DFT results

1. orthorhombic Al3Fe3PtRu2Ti3 (Imm2): GGA-PBEsol mean nearest-neighbour (NN) distance of platinum for a coordination number of 8 2.600 Å